First-principles data

Compound	Space group	System	Theory	Typical Hf–Hf nearest-neighbor distance [Å]	Typical interatomic distance from hafnium to the closest aluminum atom [Å]	Typical Al–Al nearest-neighbor distance [Å]
Al	Fm-3m	Hf randomly substituted for Al, N_defects/N_sites = 12.0/100	PBEsol	3.00	2.83	2.81